First-principles data

At the HSEsol level, an In atom occupying a Ti lattice site (In_Ti) in Ti₂GaC MAX phase (space group #194) (1 in every 16 substituted) shows a density of states within about 0.4 eV of the Fermi energy of 0.258 states/eV per atom.

At the r2SCAN+D4 level, a Bi atom occupying a Te lattice site (Bi_Te) in Rb₂KTeH (space group #123) (1 in every 8 substituted) shows a calculated widest gap in the density of states around EF of 1.692 eV and a calculated ε(lowest unoccupied) − ε(highest occupied) of 0.548 eV.

According to DFT (PBEsol), a F atom occupying a Cl lattice site (F_Cl) (2-fold site) in H₈CdCuO₄Cl₄ (space group #2) (1 in every 12 substituted) has a lattice constant a of 3.986 angstrom, a length of lattice vector b of 7.013 angstrom, a c of 8.271 angstrom, a d_avg (doped site to nearest atom) of 1.926 angstrom and a relative change in volume per atom of -1.512 %.

According to HSE06 hybrid DFT, neutral Cu in an interstitial position (Cuᵢ) in AgTlRhF₆ (space group #149) (27 atoms per supercell) has a density of states within about 0.4 eV of the Fermi energy of 0.187 states/eV per atom, a spin polarisation in the vicinity of the Fermi level of -63.14 %, a net spin magnetic moment per cell of 2 μB and a max. atomic spin moment ms of 0.828 μB.

According to r2SCAN meta-GGA, a (010) slab of Hf₃Ti₂TaN₆ (space group #12) (9.3 Å slab) has an E_vac − EF of 3.13 eV.

At the HSE06 hybrid DFT level, a neutral vacant Ru site (Va_Ru) in Zr₆RuIn (space group #148) (32-atom host supercell, chemical potentials taken from the elemental phases) (remark: doubtful: it includes the strain energy of another functional's geometry) shows a formation energy of 3.04 eV.

According to r2SCAN+rVV10, a neutral vacant Mg site (Va_Mg) in MgMnPd₆ (space group #107) (32 atoms per supercell) (remark: doubtful) has a net spin magnetic moment per cell of 22.33 μB.

According to HSE06 hybrid DFT, Ca5MnP4 (space group Cm) (remark: not the ground state) has a calculated widest gap in the density of states around EF of 1.516 eV, a calculated ε(lowest unoccupied) − ε(highest occupied) of 1.516 eV and a max. atomic spin moment ms of 4.386 μB.